First-principles data

La3Ta2N6 in I4/mmm, (103) surface; r2SCAN meta-GGA; electron work function: 2.86 eV
CsTi$_2$Se$_3$S(0001) in R$\bar{3}$m; DFT (PBE); electron work function: 0.94 eV